Simulation summary

## polar orthorhombic (Pca21) ZrO2 with Er on 6.25% of the cation sites and compensating vacancies on 1.56% of the O sites, (111) film at -2% biaxial strain, one quasi-random Zr30Er2O63 cell, lowest unconstrained path found for polarization reversal in 32 formula units
r2SCAN+rVV10 results
remark: 4f levels left out
volume per cation site (at the transition state): 33.69 Å³
calculated band gap (at the transition state): 4.10 eV

## N interstitial at the (112)[1-10] symmetric tilt GB in θ-CuAl2, Γ = 1/0.83 atoms/nm²
RPBE results
remark: not checked against measurements; it's nearly two separate defects in one place
segregation energy from an interstitial site in bulk CuAl2 (negative if bound) (most stable site): -0.13 eV

## a Si vacancy with added 2 H near the interface of HfO2 on Si(001), 3.1 Å into the Si from interface 1, the upper (001) face of Si against HfO2
HSE06 results
remark: one site in one model
net spin moment (charge state -1): 1 μB
largest Hirshfeld spin of one atom, on Si (charge state -1): 0.27 μB

## gas-phase dissociation LaH(OiPr)2 → La(OiPr)2 + H
PBE0-D3(BJ)//ωB97X-D3(BJ) results
remark: not checked against measurements
bond dissociation energy at 0 K: 2.64 eV

## OH⁻(aq) with N(CH3)4⁺(aq) cleaving the Si-Si bond of SiH2-Si on an edge of a ten-atom silicon cluster capped with H modelling a (100) surface, associative route in 1 M pre-associated etchant with 3 extra explicit solvent waters
PBE0-D3(BJ)/SMD//B3LYP-D4 results
remark: this method missed its lab check
Gibbs energy of the reactant complex relative to the separated reactants (25 °C): 22.5 kJ/mol
Gibbs energy of the first transition state relative to the separated reactants (Si-O forms, 25 °C): 45.0 kJ/mol
Gibbs energy of the first intermediate relative to the separated reactants (adduct, 25 °C): 14.2 kJ/mol
Gibbs energy of the second intermediate relative to the separated reactants (with the bond broken and a new group on the center, 25 °C): 12.3 kJ/mol
Gibbs energy of the third transition state relative to the separated reactants (H transfer, 25 °C): 25.4 kJ/mol
Gibbs energy of the product complex relative to the separated reactants (25 °C): -36.9 kJ/mol

## α-cristobalite SiO2(101) with 4.9 single silanols per nm², O atom (in C12H14O3Y; bonded to O and C; one of 2 alike) of the adsorbed product of the step O-Y(MeCp)2* + O3 → O-Y(MeCp)(MeCpO3)* (earlier: Y(MeCp)3 binds at O-H and loses MeCp as MeCpH), coverage 0.61 per nm²
r2SCAN ΔSCF on r2SCAN+rVV10 geometries results
remark: its lab check passed, but had no case like this; the product may have lower forms; less sure, as electrons probably drifted into a level that the hole pulls down
core-level O 1s binding energy (from the vacuum level of the adsorbate-free surface, calibrated to one measured line): 538.70 eV
core-level O 1s binding-energy shift (relative to the substrate's own line): 0.73 eV
final-state (screening) part of the O 1s shift (relative to the substrate's own line): -0.70 eV

## hydroxylated m-ZrO2(-111) surface at a bridging OH coverage of 4.5 nm⁻², band of the bend of OH bonded to Hf and two Zr (the lower in wavenumber of 2 such; one mode per cell) at the reacting site after the step O-H* + O-HfCl3* → (O)2HfCl2* + HCl (earlier: HfCl4 binds at O-H and loses Cl as HCl), 1.3 nm² supercell
r2SCAN+rVV10 results
remark: not checked against measurements; the product may have lower forms
infrared intensity (per cell, field normal to the surface): 11 km/mol

## H_i defect in amorphous In-Hf-Zn oxide, cation ratio In:Hf:Zn = 3:1:2, simulation cell of 145 atoms, sample ID 6, Fermi level at the conduction band bottom, energies vs. ½H2
HSE06 results
remark: a learned potential made the glass; the activation energy is too high, to judge by measurements on In-Ga-Zn oxides; corrected for the glass's own relaxation
lowest formation energy plus long-range migration barrier (charge +1): 0.45 eV